Calculated properties

| Compound | Space group | Method | Calculated energy band gap [eV] |
|---|---|---|---|
| Se₈S | C2 | r²SCAN | 1.45 |